1. zincblende SiGe, (1 1 0) facet, 4.0 Å thick hydrogen-passivated film: PBE surface energy γ relative to the bulk crystal and gas-phase H2 0.213 J/m²
2. 2H-carborundum (space group P63mc, No. 186), (10-10) facet, 8.0 Å thick hydrogen-passivated film: PET-OMat-S (machine-learned potential) surface energy γ relative to the bulk crystal and gas-phase H2 -0.156 J/m²
3. SnGe (space group P63mc, No. 186), (11-20) facet, 4.3 Å thick hydrogen-passivated film: PET-OMat-S (machine-learned potential) surface energy γ relative to the bulk crystal and gas-phase H2 0.327 J/m²
4. germanium-I, (1 1 1) facet, 10.0 Å thick hydrogen-passivated film: PBEsol (remark: doubtful: it includes the strain energy of another functional's geometry) surface energy γ relative to the bulk crystal and gas-phase H2 0.273 J/m²
5. SnGe3 (space group P3m1, No. 156), (11-20) facet, 6.2 Å thick hydrogen-passivated film: PET-OMAD-S (machine-learned potential) surface energy γ relative to the bulk crystal and gas-phase H2 0.329 J/m²
6. hexagonal diamond elemental silicon (space group P63/mmc, No. 194), (0001) facet, 19.1 Å thick hydrogen-passivated film: SevenNet-0 (machine-learned potential) surface energy γ relative to the bulk crystal and gas-phase H2 -0.062 J/m²
7. carbon (space group Fd-3m, No. 227), (1 1 1) facet, 16.5 Å thick hydrogen-passivated film: r2SCAN+rVV10 (remark: doubtful: it includes the strain energy of another functional's geometry) surface energy γ relative to the bulk crystal and gas-phase H2 -0.696 J/m²
8. SnSi2Ge3 (space group P3m1), (11-20) surface, 4.0 Å film, hydrogen-capped: PBE (remark: doubtful: it includes the strain energy of another functional's geometry) surface energy γ relative to the bulk crystal and gas-phase H2 0.226 J/m²
9. Ge2Si3 (space group C2/m, No. 12), (1 0 0) facet, 5.7 Å thick hydrogen-passivated film: PET-OMat-S (machine-learned potential) surface energy γ relative to the bulk crystal and gas-phase H2 0.219 J/m²
10. SnSiGe2 (space group R3m), (11-20) surface, 6.2 Å film, hydrogen-capped: WC (remark: doubtful: it includes the strain energy of another functional's geometry) surface energy γ relative to the bulk crystal and gas-phase H2 0.166 J/m²